MnFe2Pd2Ni7 (space group P-4m2), Co substituting for Pd, 1 in 8; DFT (r2SCAN); substitutional energy 0.18 eV
W3TaSi8(001) surface (space group C2/m), 11.9 Å slab; DFT (r2SCAN); mean nearest-neighbour distance 2.548 Å; slab thickness between the outermost nuclei 10.31 Å; min. internuclear distance 2.506 Å
InRhRuTi (space group F-43m), neutral In_{Ti}, vs. pure elements, 32 atoms/cell; DFT (r2SCAN); energy of formation 1.69 eV
CoMo4Nb5 (space group P4/mmm); DFT (r2SCAN); lattice constant a 3.206 Å; c lattice constant 15.77 Å; D_calc 9.292 g/cm³; mean nearest-neighbour distance 2.753 Å; min. internuclear distance 2.709 Å
jimboite (Mn3B2O6), Se_{O} (site 1 of 2), 1 in every 24 substituted; MVS (remark: not the ground state); net magnetic moment of the simulation cell (spin only) 60 Bohr magnetons; largest on-site spin moment 4.611 Bohr magnetons
Ba2CaMoO6 (space group C2/m), (010) surface, 11.7 Å film; HLE17; theoretical lowest direct bandgap 2.278 eV
InPd2Hf(110) surface (space group P4/mmm), 7.1 Å slab; DFT (PBEsol); electron work function 4.37 eV
Mg2CuGaSe4 (space group I-42m), As substituting for Se, 1 in 20; optPBE-vdW; net magnetic moment of the simulation cell (spin only) 0.960 Bohr magnetons; largest on-site spin moment 0.191 Bohr magnetons